Calculated properties

When RhAsS (space group Pca21, #29) is calculated with PBEsol, the average volume per atom is 15.9 A^3/atom. When Ti3MoRu4 (space group Pmmm, #47) is calculated with PBEsol, the θ_D from the mean sound velocity is 430.6 K. When Bi2S2Se (space group R-3m, #166) (+1.6% uniaxial strain along [1-100], other dimensions held) is calculated with rVV10, the lowest q = 0 optical phonon frequency ν_opt (minus sign if imaginary) is 39.54 cm^-1. When SbNS2F6 (space group C2/m, #12) (at 1 GPa) is calculated with HSE06+D3(BJ) (remark: without LO-TO splitting), the highest Γ-point phonon frequency is 1581 cm^-1. When TiNiSi (space group C2/m) is calculated with PBEsol, the E_form is -0.77 eV/atom. When InB2P2Sb (space group P3m1, #156) is calculated with PET-OMat-S (machine-learned potential), the lowest q = 0 optical phonon frequency ν_opt (minus sign if imaginary) is 79.56 cm^-1. When LaLu4AgS8 (space group R3m, #160) is calculated with HSE06, the calculated E_g^dir is 2.992 eV and the m_h* (harmonic average over directions) is 0.914 m_0. We ran PET-OMat-S (machine-learned potential) on Y2ZnNi3 (space group R-3m) (remark: without LO-TO splitting) and found that its highest Γ-point phonon frequency is 251 cm^-1.